G0W0 from r2SCAN gives AlZn$_3$Au$_4$ (space group No. 166) (start: r²SCAN) a G0W0 quasiparticle lifetime of electrons 2 eV above the Fermi level of 19.3 fs, a G0W0 electron inelastic mean free path at 2 eV of 24.2 nm, a hot-hole lifetime at 2 eV (G0W0) of 22.1 fs, an inelastic mean free path (IMFP) of 2 eV holes from G₀W₀ of 25.5 nm and a G0W0 electron inelastic mean free path at 5 eV of 4.4 nm.
optB86b-vdW predicts that indium(I) selenide (space group No. 164) has a calculated E$_g$ of 0.00 eV.
r2SCAN+U+rVV10 predicts that V$_3$MnCl$_8$ (space group No. 164) (temperature: 300) (remark: without scattering by spins) has a r2SCAN+U Boltzmann-transport lattice thermal conductivity κ$_l$ along the highest-κ direction at 300 K of 14.26 W/m·K, a directionally averaged isotopically pure lattice thermal conductivity κ$_{lat}$ at 300 K from the Boltzmann transport equation with r²SCAN+U of 9.91 W/m·K, a κ$_{ph}$,a (300 K, r2SCAN+U BTE) of 14.26 W/m·K, a lattice thermal conductivity along the b axis at 300 K (BTE, r2SCAN+U) of 14.26 W/m·K and a κ$_L$ along c at 300 K (r2SCAN+U, phonon BTE) of 0.69 W/m·K.
Meep, on r2SCAN+rVV10 with the gap of HSE06 predicts that In$_2$Li$_2$TeS$_3$ (space group No. 5) has a wire-grid polarisation extinction ratio for 193 nm light of 31.4 dB and a 193 nm transmittance as a wire-grid polarizer of 26 %.
HSE06 hybrid DFT gives WHfLi$_2$N$_4$ (space group No. 7) a calculated E$_g$ of 2.79 eV.
r2SCAN meta-GGA gives Ca2Hg2ZrTi3O12 (space group P21/c) a mean atomic volume of 11.7 Å³ per atom.
DFT (PBEsol) gives Co$_2$YB$_2$(1 0 3) surface (space group No. 139) (without spin polarization) a surface energy of 2.33 J m-2.
r2SCAN meta-GGA predicts that orthorhombic GeS (space group Pnma) has a modulus of elasticity in shear of 19 GPa and a Young modulus of 44 GPa.